Computed values

## RbMnCl4 (No. 148)
r2SCAN results
formation energy: -1.69 eV per atom

## KIr4As3 (No. 123)
r2SCAN results
formation energy: -0.29 eV per atom

## Na2Si3O7·H2O (No. 14)
r²SCAN+rVV10 results
formation energy: -2.48 eV per atom

## RbAuBr6 (No. 216)
r²SCAN+rVV10 results
formation energy: -0.50 eV per atom

## Li2CoSnO4 (No. 119)
r²SCAN+U results
formation energy: -1.90 eV per atom

## selenium (No. 12)
PBE results
formation energy: 0.06 eV per atom
expt.: Se (amorphous, vitreous): formation enthalpy 5 kJ/mol, or 0.0518 eV/atom (298 K)

## TlCl2 (No. 88)
r²SCAN+rVV10 results
formation energy: -1.04 eV per atom

## NiZn2Ga2 (No. 69)
r2SCAN results
formation energy: -0.08 eV per atom

## Ta3V2Ge3B (P63/mcm)
PBE results
formation energy: -0.52 eV per atom

## Ti4PtCd (No. 123)
PBE results
formation energy: -0.36 eV per atom

## BaPdCl4 (Pbcn)
r²SCAN+rVV10 results
formation energy: -1.85 eV per atom

## Pr2S3F (P2/m)
r2SCAN results
formation energy: -2.56 eV per atom

## PmLuO3 (No. 8)
r2SCAN results
formation energy: -3.74 eV per atom

## GdCuGe (No. 194)
r2SCAN results
formation energy: -0.72 eV per atom

## Mg2CoH5 (I4mm)
r2SCAN results
formation energy: -0.29 eV per atom
expt.: Mg2CoH5 (P4/nmm): formation enthalpy -215 kJ/mol

## beta-manganese dioxide
r²SCAN+U+rVV10 results
formation energy: -1.85 eV per atom
expt.: formation enthalpy -520.03 kJ/mol (pyrolusite, β)

## Li3CuMn2S4 (I-42m)
PBE results
formation energy: -0.87 eV per atom

## Hg4S3 (Pm-3n)
r2SCAN results
formation energy: -0.11 eV per atom

## LiPb2CuO4 (No. 107)
r2SCAN results
formation energy: -1.12 eV per atom

## CaBe2AsP (No. 164)
r2SCAN results
formation energy: -0.80 eV per atom

## Cs7Cu2Bi3 (R-3m)
r2SCAN results
formation energy: -0.38 eV per atom

## Cs2NaScF6 (No. 123)
r2SCAN results
formation energy: -3.55 eV per atom

## Ruddlesden-Popper Ba2ZrO4 (I4/mmm)
PBE results
formation energy: -3.09 eV per atom

## Si4BiAs5 (No. 164)
r²SCAN+rVV10 results
formation energy: -0.04 eV per atom